Within r²SCAN+rVV10, an I atom (bonded to C, and to Ru of the surface) of intact adsorbed EtI on (2×2)-O_hcp/Ru(0001) at θ_O = 0.25 (θ = 0.99 nm⁻²) is found to have an I–C bond length of 2.20 Å, a distance from adsorbate I to the bonded surface Ru atom of 2.71 Å and a z − z(top heavy atom of the adsorbate-free surface) of 1.5 Å.
An I atom (bonded to C, and to 2 Mo of the surface) of intact adsorbed EtI on Mo(110), with half a layer of O in threefold hollows (2×1) (coverage 0.89 per nm²) was studied in r²SCAN+rVV10, where its I–C bond length equals 2.20 Å, its smallest r(I–Mo) to a substrate atom equals 2.95 Å, its length of the longest bond from iodine to surface molybdenum equals 3.19 Å and its z − z(top heavy atom of the adsorbate-free surface) equals 1.7 Å.
An I atom (bonded to C, and to 2 Cu of the surface) of intact adsorbed CH3I on adsorbate-free Cu (111) facet (θ = 1.14 nm⁻²) was studied in r²SCAN+rVV10, where its I–C bond length equals 2.18 Å, its smallest r(I–Cu) to a substrate atom equals 2.73 Å, its length of the longest bond from iodine to surface copper equals 2.79 Å and its z − z(top heavy atom of the adsorbate-free surface) equals 2.5 Å.